Calculated properties

BeCu2PbTe4 (P1); PBEsol; density: 6.528 g/cm³; mean distance to the nearest neighbour: 2.528 Å; lattice constant a: 7.358 Å; lattice constant b: 7.378 Å; lattice constant c: 8.508 Å
Mn6S4SeTe (Cm, #8), uniaxial [001] strain of +1%; PBEsol+DMFT (remark: not the ground state); computed band gap: 2.30 eV